DFT results

| formula | space group | theory | Co²⁺ ⁴A_2 → ⁴T_1(F) transition energy [eV] | Co²⁺ ⁴A_2 → ⁴T_1(P) transition energy [eV] |
|---|---|---|---|---|
| HgCuPS4 | No. 33 | NEVPT2 | 0.83 | 2.39 |
| AgCd2AlS4 | Pmn21 | NEVPT2 | 0.75 | 2.31 |
| Al2HgS4 | No. 82 | NEVPT2 | 0.79 | 2.37 |
| wurtzite zinc oxide | No. 186 | NEVPT2 | 0.89 | 2.46 |
| CuHgSi3P5 | C2 | NEVPT2 | 1.04 | 2.46 |
| LiZnAsO4 | R3 | NEVPT2 | 0.9 | 2.51 |
| CdSiP2 (cadmium silicon phosphide) | No. 29 | NEVPT2 | 0.91 | 2.37 |
| CdAg2GeS4 | No. 82 | NEVPT2 | 0.84 | 2.36 |